First-principles data

crystal; case; method; remark; result
methylated amorphous SiO2 (a model of SiOCH), with 2.8 Si-CH3 and 1.4 OH per nm², carrying the product of O-H* + Mo(cht)(CO)3 → O-Mo(CO)3(cht·H)*; reaction Mo(CO)3(cht·H)* + H2 → MoH(CO)3* + cht·H2, 10 Pa gas pressure, 1.45 nm² cell; transition-state theory on HSE06-D3(BJ)//r2SCAN+rVV10; "not checked against measurements; one patch of a glass that a learned potential made; the precursor's own reaction is doubtful; the slab may have a lower form; with estimated vibrations"; "E_A (Arrhenius) for volatile product desorption at 250 °C 0.92 eV; lg(k_des/s⁻¹) for gaseous product desorption, T = 250 °C 10.7"
aminated monoclinic HfO2(001), with 3.8 bridging NH2 and 3.8 bridging OH per nm²; reaction O-H* + MoCl5 → O-MoCl4* + HCl, 1.06 nm² cell, gas at 10 Pa; transition-state theory on r2SCAN+rVV10; "not checked against measurements; the slab has a lower form; with estimated vibrations"; "E_A (Arrhenius) for volatile product desorption at 250 °C 0.33 eV; log10(A_des / s⁻¹) for the gaseous product at 250 °C 15.7; lg(k_des/s⁻¹) for gaseous product desorption, T = 250 °C 12.4"
Si(100)-(2×1), with one H on each dimer atom; reaction Si-H* + Hf(OiPr)4 → Si-OiPr* + HfH(OiPr)3 (Hf(OiPr)4 = tetraisopropoxohafnium), 2.36 nm² cell, gas at 10 Pa; transition-state theory on HSE06-D3(BJ)//r2SCAN+rVV10; not checked against measurements; "E_A (Arrhenius) for volatile product desorption at 250 °C 1.17 eV; lg(k_des/s⁻¹) for gaseous product desorption, T = 250 °C 8.4"
wurtzite-type CoO(0001) surface with a bridging OH coverage of 5.7 nm⁻² (model of the native oxide of Co); "reaction O-H* + MoO2Cl2 → O-MoO2Cl* + HCl at a full inhibitor layer of butylphosphonic acid (bound by BuPO3H2 → PC4H10O3* + H*; 2.8 per nm²), 10 Pa gas pressure, 1.40 nm² cell"; transition-state theory on r2SCAN+rVV10; "not checked against measurements; other bonds change too; with estimated vibrations"; "E_A (Arrhenius) for volatile product desorption at 400 °C 0.49 eV; log10(A_des / s⁻¹) for the gaseous product at 400 °C 16.7; lg(k_des/s⁻¹) for gaseous product desorption, T = 400 °C 13.1"
amorphous MoO3 with 4.1 OH per nm² (a model of molybdenum's native oxide), carrying the product of Ru(dmbd)(CO)3 → Ru(dmbd)(CO)2* + CO; reaction Ru(dmbd)(CO)2* + H2 → Ru(dmbd)(CO)2(H2) (which leaves the surface), 1.46 nm² cell, gas at 10 Pa; transition-state theory on rev-vdW-DF2//r2SCAN+rVV10; "not checked against measurements; a structure isn't fully relaxed; its electronic state is in doubt; one patch of a glass that a learned potential made; the precursor's own reaction is doubtful"; "E_A (Arrhenius) for volatile product desorption at 250 °C 0.63 eV; lg(k_des/s⁻¹) for gaseous product desorption, T = 250 °C 10.4"